Computed values

Crystal & Symmetry & Case & Method & Result \\
\hline
K3Ta2TcO8F & Cmmm, no. 65 & - & r²SCAN & volume 12.8 Å³/atom \\
NiAlO2 & P21/m & - & r2SCAN+U & shear modulus 90 GPa; Young's modulus 232 GPa \\
Sc16O23(O2) & P1 & no spin & r²SCAN & formation energy -3.73 eV/atom \\
Tl4In2Se5(10-13) & P31m, no. 157 & - & r2SCAN+rVV10 & surface energy 0.42 J/m2 \\
Ni2GaAs & Pmn21, no. 31 & - & the RPA on the bulk modulus (on r2SCAN's orbitals) & bulk modulus by the RPA 134 GPa \\
B2 ScAl & Pm-3m, no. 221 & - & r²SCAN & shear modulus 46.9 GPa; Young's modulus 118 GPa \\
LiTa12O12 & P4/mmm, no. 123 & - & r²SCAN & net magnetic moment 0.00 μB/atom \\
PtC & P3, no. 143 & - & r2SCAN+rVV10 & formation energy 0.07 eV/atom \\
Bi2Ni2O7 & Fd-3m, no. 227 & - & a learned potential, harmonic, on a structure that the potential relaxed and DFT didn't & lowest optical phonon at Γ (negative if imaginary) by a learned potential -83 cm⁻¹; highest phonon at Γ without the LO shift by a learned potential 553 cm⁻¹; lowest phonon among the waves that double the cell (negative if imaginary) by a learned potential -49 cm⁻¹; most imaginary phonon (negative, or 0 if there is none) by a learned potential -83 cm⁻¹; top of the phonon spectrum by a learned potential 568 cm⁻¹ \\
BaZnW2Te6 & Cmcm, no. 63 & - & r²SCAN & formation energy -0.34 eV/atom \\
FeO2 & C2/m, no. 12 & - & r2SCAN+U+rVV10 & largest atomic moment 1.93 μB; magnetisation 0.00 T; lead of parallel spins over the best other order -1.9 meV per magnetic atom \\
B2O3-I & - & - & derived from diffusion Monte Carlo on cohesion (with LDA's fixed nodes) and from the RPA on formation and cohesion (on r2SCAN's orbitals) & shortfall of the RPA's cohesive energy 0.41 eV per atom \\
LaCo2AlO5 & P21, no. 4 & - & HSE & formation energy -2.50 eV/atom \\
DyPtAu & Pnma & - & r²SCAN & volume 20.3 Å³/atom \\
TaRhZn & Cmmm, no. 65 & - & r²SCAN & density 12.75 g/cm³; energy above competing phases 71 meV/atom; cohesive energy 5.37 eV/atom; states at Fermi level 0.40 per eV per atom \\
LaV3SiBi & Amm2 & - & r²SCAN & formation energy -0.74 eV/atom \\